formula  symmetry  theory  volume [Å^3/atom]
K2PdH2  Immm  PBE  18.9
EuOs4Si2P2  I4/mmm  r2SCAN  14.8